DFT results

Compound; Symmetry; Case; Method; Remark; Result
SrGd3Ti4O12; Pm; -; r2SCAN; -; "theoretical density 6.65 g/cm³; formation energy with respect to competing phases 7 meV/atom; atomisation energy per atom 6.81 eV atom⁻¹; Fermi-level density of states 0.18 per eV per atom"
F6NbO2; Immm; -; r²SCAN+rVV10; -; average volume per atom 15.2 Å^3/atom
BiInPt2; P-6m2; -; r²SCAN+rVV10; -; bulk modulus B_0 131 GPa
AlMoReO6; P42nm; -; r2SCAN; -; average volume per atom 10.1 Å^3/atom
Dy2Ni2PbSb (112) surface; P-4m2; no spin; r2SCAN; -; surface energy γ 1.27 J/m^2
Ag3VTe4; P-43m; -; r²SCAN+rVV10; -; "shear modulus of elasticity 8 GPa; Young modulus 22 GPa"
(NO)(PF6); R3; -; HSE06; -; calculated band gap E_g 4.28 eV
Cu3Al; C2/m; -; r2SCAN; -; "300 K resistivity of 8-nm-wide square nanowires from r2SCAN, corrected for spin-orbit interaction where applicable 15.2 μΩ-cm; r2SCAN Drude scattering time τ of electrons at 300 K, including any SOC correction 16.5 fs; phonon-limited resistivity at 77 K from the Ziman formula (r2SCAN, including any spin-orbit correction) 0.71 μΩ-cm; unscreened free-carrier plasma energy (r2SCAN meta-GGA, any SOC correction included) 7.68 eV; d ln ρ_e-ph/dT at T = 300 K (r2SCAN, SOC-corrected where applicable) 0.372 % per K; ρ_max/ρ_min over directions (r2SCAN, SOC-corrected where applicable) 1.34"
BaPt2S3 (102) surface; P41212; -; r2SCAN; may be polar; surface energy γ 0.86 J/m^2
O6PbRa2Ti; Amm2; -; r2SCAN; -; "theoretical density 8.76 g/cm³; formation energy with respect to competing phases 12 meV/atom; atomisation energy per atom 5.32 eV atom⁻¹"
In3P4Tl; P-43m; -; r²SCAN+rVV10; -; "shear modulus of elasticity 32 GPa; Young modulus 83 GPa"
AgNTeTh; P4/nmm; gap: HSE06, wavelength: 795, thickness: 500; r²SCAN with independent particles and HSE06's gap, at long wavelengths; -; "static refractive index in the independent-particle approximation 3.02; independent-particle birefringence Δn in the long-wavelength limit 0.089"